First-principles data

HSE06 predicts that La2Rh4NiPtB2 in I4/mmm has a ΔE_f of -0.9 eV/atom.
optB86b-vdW predicts that InScO2 in R-3m, #166 has a ΔE_f of -1.8 eV/atom.
r²SCAN+D3(BJ) predicts that Y2In2Se5S in Cm, #8 has a ΔE_f of -1.4 eV/atom.
rVV10 gives AuPO4 in C2/c (remark: doubtful: it relaxed to a cell whose proportions differ from the given one's by over 8%) a ΔE_f of -1.4 eV/atom.